DFT results

SiMe3(NMe2) adsorbed on hydroxylated monoclinic ZrO2(-111), with 2.3 terminal OH, 2.3 bridging OH and 2.3 H2O per nm², adsorbed without dissociation, 0.75/nm²
functional: r²SCAN+rVV10
deformation energy of the substrate: 0.34 eV
adsorbate distortion energy: 0.07 eV
interaction energy of the deformed adsorbate and surface: -1.26 eV
change in nonlocal dispersion energy on adsorption: -0.51 eV

SiH3(NiPr2) adsorbed on bare wurtzite ZnO(10-10), coverage 0.75 per nm², intact
functional: r²SCAN+rVV10
remark: at best metastable, as a reacted form is lower in r2SCAN+rVV10
deformation energy of the substrate: 0.35 eV
adsorbate distortion energy: 0.40 eV
interaction energy of the deformed adsorbate and surface: -2.23 eV
change in nonlocal dispersion energy on adsorption: -0.61 eV

adsorbed ruthenocene on an adsorbate-free ZrN(100) surface, adsorbed without dissociation, 0.73/nm²
functional: r²SCAN+rVV10
remark: partly dissociated, with a bond stretched by over 18%
deformation energy of the substrate: 1.80 eV
adsorbate distortion energy: 6.55 eV
interaction energy of the deformed adsorbate and surface: -10.43 eV
change in nonlocal dispersion energy on adsorption: -0.87 eV

CF2 on α-quartz SiO2(10-10) hydroxylated with 7.6 vicinal ≡Si–OH per nm², adsorbed without dissociation, 0.76/nm²
functional: r²SCAN+rVV10
remark: at best metastable, as a reacted form is lower in r2SCAN+rVV10
deformation energy of the substrate: 0.18 eV
adsorbate distortion energy: 0.01 eV
interaction energy of the deformed adsorbate and surface: -0.67 eV
change in nonlocal dispersion energy on adsorption: -0.13 eV
zero-point energy change upon adsorption (ΔZPE): 0.06 eV
top harmonic vibrational wavenumber of the adsorbate: 1269 cm⁻¹

aniline adsorbed on GaAs(110), with one OH on each top Ga and one H on each top As, adsorbed without dissociation, 0.74/nm²
functional: r²SCAN+rVV10
remark: the clean slab may have lower forms; a bond of the surface opens
deformation energy of the substrate: 0.17 eV
adsorbate distortion energy: 0.02 eV
interaction energy of the deformed adsorbate and surface: -0.99 eV
change in nonlocal dispersion energy on adsorption: -0.29 eV

Si(OEt)4 adsorbed on hydroxylated bixbyite In2O3(111), with 3.4 bridging OH per nm², adsorbed without dissociation, 0.56/nm²
functional: r²SCAN+rVV10
deformation energy of the substrate: 0.56 eV
adsorbate distortion energy: 2.25 eV
interaction energy of the deformed adsorbate and surface: -4.82 eV
change in nonlocal dispersion energy on adsorption: -0.86 eV

Hf(NEtMe)4 adsorbed on a free monolayer of WS2, adsorbed without dissociation, 0.72/nm²
functional: r²SCAN+rVV10
deformation energy of the substrate: 0.00 eV
adsorbate distortion energy: 0.30 eV
interaction energy of the deformed adsorbate and surface: -1.10 eV
change in nonlocal dispersion energy on adsorption: -0.86 eV

GaEt3 adsorbed on θ-TaN(0001), with a full layer of NH in the places of the next N, coverage 1.12 per nm², intact
functional: r²SCAN+rVV10
remark: an idealized termination
deformation energy of the substrate: 0.01 eV
adsorbate distortion energy: 0.02 eV
interaction energy of the deformed adsorbate and surface: -0.87 eV
change in nonlocal dispersion energy on adsorption: -0.62 eV

adsorbed BF3 on bare Pt(111), adsorbed without dissociation, 0.94/nm²
functional: r²SCAN+rVV10
deformation energy of the substrate: 0.00 eV
adsorbate distortion energy: 0.01 eV
interaction energy of the deformed adsorbate and surface: -0.35 eV
change in nonlocal dispersion energy on adsorption: -0.21 eV
zero-point energy change upon adsorption (ΔZPE): 0.00 eV
top harmonic vibrational wavenumber of the adsorbate: 1430 cm⁻¹

trimethylgallium, Ga(CH3)3, on bare Nb(110), adsorbed without dissociation, 0.81/nm²
functional: r²SCAN+rVV10
remark: at best metastable, as a reacted form is lower in r2SCAN+rVV10
deformation energy of the substrate: 0.41 eV
adsorbate distortion energy: 1.68 eV
interaction energy of the deformed adsorbate and surface: -4.06 eV
change in nonlocal dispersion energy on adsorption: -0.48 eV

trimethylgallium, Ga(CH3)3, on bare Au(111), adsorbed without dissociation, 0.86/nm²
functional: r²SCAN+rVV10
remark: the real surface's reconstruction is left out; at best metastable, as a reacted form is lower in r2SCAN+rVV10
deformation energy of the substrate: 0.01 eV
adsorbate distortion energy: 0.27 eV
interaction energy of the deformed adsorbate and surface: -1.11 eV
change in nonlocal dispersion energy on adsorption: -0.52 eV

InMe3 adsorbed on Si(111), with one F on each top Si atom, adsorbed without dissociation, 0.87/nm²
functional: r²SCAN+rVV10
remark: an idealized termination
deformation energy of the substrate: 0.01 eV
adsorbate distortion energy: 0.00 eV
interaction energy of the deformed adsorbate and surface: -0.37 eV
change in nonlocal dispersion energy on adsorption: -0.24 eV

Sn(NMe2)4 adsorbed on bare GaN(10-10), adsorbed without dissociation, 1.01/nm²
functional: r²SCAN+rVV10
deformation energy of the substrate: 0.87 eV
adsorbate distortion energy: 2.47 eV
interaction energy of the deformed adsorbate and surface: -8.09 eV
change in nonlocal dispersion energy on adsorption: -1.10 eV

HNMe2 adsorbed on amorphous Si3N4 with 4.3 F and 4.3 NH per nm², adsorbed without dissociation, 0.86/nm²
functional: r²SCAN+rVV10
remark: one small patch, and a learned potential made the glass; the surface is metastable, as it has a lower form
deformation energy of the substrate: 0.81 eV
adsorbate distortion energy: 0.05 eV
interaction energy of the deformed adsorbate and surface: -1.94 eV
change in nonlocal dispersion energy on adsorption: -0.29 eV

AlMe2(OiPr) adsorbed on fluorinated anatase TiO2(101), with 5.2 terminal F and 5.2 bridging F per nm², adsorbed without dissociation, 0.86/nm²
functional: r²SCAN+rVV10
deformation energy of the substrate: 1.92 eV
adsorbate distortion energy: 0.80 eV
interaction energy of the deformed adsorbate and surface: -4.40 eV
change in nonlocal dispersion energy on adsorption: -0.49 eV

N2O adsorbed on fluorinated bixbyite Y2O3(111), with 3.1 bridging F per nm², coverage 0.52 per nm², intact
functional: r²SCAN+rVV10
deformation energy of the substrate: 0.02 eV
adsorbate distortion energy: 0.01 eV
interaction energy of the deformed adsorbate and surface: -0.49 eV
change in nonlocal dispersion energy on adsorption: -0.14 eV
zero-point energy change upon adsorption (ΔZPE): 0.02 eV
top harmonic vibrational wavenumber of the adsorbate: 2361 cm⁻¹

CH4 adsorbed on a fluorinated α-Al2O3(0001) surface bearing 5.1 terminal F/nm² and 5.1 bridging F/nm², adsorbed without dissociation, 0.73/nm²
functional: r²SCAN+rVV10
deformation energy of the substrate: 0.02 eV
adsorbate distortion energy: 0.00 eV
interaction energy of the deformed adsorbate and surface: -0.17 eV
change in nonlocal dispersion energy on adsorption: -0.12 eV
zero-point energy change upon adsorption (ΔZPE): 0.04 eV
top harmonic vibrational wavenumber of the adsorbate: 3167 cm⁻¹

adsorbed CHF3 on bare Ni(111), adsorbed without dissociation, 1.20/nm²
functional: r²SCAN+rVV10
deformation energy of the substrate: 0.00 eV
adsorbate distortion energy: 0.00 eV
interaction energy of the deformed adsorbate and surface: -0.26 eV
change in nonlocal dispersion energy on adsorption: -0.18 eV
zero-point energy change upon adsorption (ΔZPE): 0.01 eV
top harmonic vibrational wavenumber of the adsorbate: 3063 cm⁻¹